Simulation summary

1. CeLaZn4 (Imm2), +1.5% biaxial strain in the (001) plane, other dimensions held: MACE-MPA-0 (machine-learned potential) strain energy 3.438 meV per atom, mean in-plane stress σ_∥ (positive = tensile) 1.642 GPa
2. AsCuS2 (P3m1): PBEsol direction-averaged hole mass m_h (harmonic mean) 0.307 m_0, G_H 38.53 GPa, E_VRH 101.2 GPa, C11 149.8 GPa, C12 52.01 GPa
3. LiBiSeTe (Pmn21), +3% uniaxial strain along [001]: PBEsol mean atomic volume 27.4 Å3/atom
4. Ca2SnO4 (Pbam): BLYP theoretical direct gap E_g,dir 2.942 eV; vs experiment: band gap = 5.05 eV
5. TiZr2O6 (Immm): PBE a-axis length 3.577 Å, cell parameter along the b axis 5.028 Å, length of lattice vector c 10.60 Å, density ρ 5.685 g/cm3, average nearest-neighbor distance 2.137 Å
6. SnNF (F-43m): GW (G0W0@LDA) theoretical band-gap energy 1.04 eV
7. HfMoN2 (P-6m2): PBEsol formation energy -1.05 eV atom⁻¹
8. W2PtGe5 (P4/mmm): PET-OMat-S (machine-learned potential) mean atomic volume 16.4 Å3/atom
9. Ir2Co3Ni (C2/m): LDA mean density of states in a window of roughly ±0.2 eV centred on E_F 1.399 states/eV per atom, spin polarization around the Fermi energy -8.25 %, highest spin moment of any atom 1.391 μB
10. YSc6N7 (C2/m): MACE-MPA-0+D3(BJ) (machine-learned potential) mean atomic volume 11.7 Å3/atom
11. sarcopside-type Ni3P2O8, at 6 GPa: PBEsol (remark: doubtful) direction-averaged hole mass m_h (harmonic mean) 1.819 m_0
12. Ga3Al4As7 (R3m), R3m order with 14% unlike pairs: HSE06 theoretical direct gap E_g,dir 1.631 eV
13. Re3Ir (I4/mmm), +2% biaxial strain in the (001) plane: r2SCAN mean density of states in a window of roughly ±0.2 eV centred on E_F 0.771 states/eV per atom, average Fermi velocity 5.542 10⁵ m/s, strain energy 22.71 meV per atom, mean in-plane stress σ_∥ (positive = tensile) 11.69 GPa
14. HfTa3Si4 (Pm): PBEsol (remark: doubtful: it includes the strain energy of another functional's geometry) formation energy -0.56 eV atom⁻¹
15. Si3GeSn2 (Imm2): PBEsol mean atomic volume 24.9 Å3/atom
16. PbSiGe2 (P3m1): PBEsol mean density of states in a window of roughly ±0.4 eV centred on E_F 0.177 states/eV per atom
17. ScAlO3 (R32): SevenNet-l3i5 (machine-learned potential) lowest optical phonon frequency at Γ (imaginary shown as negative) 196.8 1/cm
18. InGaS2 (I222): PBEsol lowest optical phonon frequency at Γ (imaginary shown as negative) -63.83 1/cm
19. MgGeN2 (R3m): r2SCAN formation energy -0.50 eV atom⁻¹
20. Sr3Ge2As4 (P2_1/c), +2% biaxial strain in the (001) plane: PET-MAD-S 1.6 (machine-learned potential) strain energy 4.765 meV per atom, mean in-plane stress σ_∥ (positive = tensile) 1.339 GPa
21. Cu3PS4 (P21): r2SCAN formation energy -0.26 eV atom⁻¹
22. FeCo2Ni4 (R-3m): EAM (force field) mean atomic volume 11.1 Å3/atom
23. Ba2TiSnO6 (P4/mmm), -0.8% biaxial strain in the (100) plane: PBE mean atomic volume 13.6 Å3/atom
24. In2Ga2As3P (P3m1), +1% biaxial strain in the (10-10) plane: revPBE (remark: doubtful: the gap is so narrow that the bands may be crossed or inverted) theoretical direct gap E_g,dir 0.016 eV
25. Mg2Zn2S3Se (P3m1): HSE06 theoretical band-gap energy 3.07 eV
26. Co2Cu (I4/mcm): PBE a-axis length 5.601 Å, length of lattice vector c 4.554 Å, density ρ 8.434 g/cm3, average nearest-neighbor distance 2.250 Å, shortest Co nearest-neighbour distance 2.237 Å, maximum distance from Co to its first-shell neighbors 2.441 Å
27. Al2O3 (R3m), -2.4% uniaxial strain along [0001]: PBEsol average Poisson strain 0.440 %
28. NiCuAl6 (P-6m2), on the lattice of NiAgAl6: PBE average nearest-neighbor distance 2.573 Å, avg. NN distance at the Cu site (11 neighbors) 2.754 Å
29. LiCrF4 (I41/amd): MACE-MPA-0 (machine-learned potential) mean atomic volume 11.5 Å3/atom
30. ZrWO2 (P-6): r2SCAN (remark: doubtful: it includes the strain energy of another functional's geometry) formation energy -1.60 eV atom⁻¹
31. AgTe (F-43m): PBEsol mean density of states in a window of roughly ±0.2 eV centred on E_F 0.804 states/eV per atom, average Fermi velocity 6.014 10⁵ m/s, C11 52.80 GPa, C12 53.05 GPa, C44 3.54 GPa
32. PbO-type FeTe: rev-vdW-DF2 mean density of states in a window of roughly ±0.2 eV centred on E_F 0.711 states/eV per atom, average Fermi velocity 2.898 10⁵ m/s, spin polarization around the Fermi energy 14.42 %, highest spin moment of any atom 1.972 μB, relative total energy (P63/mmc phase taken as zero) -69.23 meV per atom; vs experiment: ordered moment = 2.3 μB (for Fe, approximate)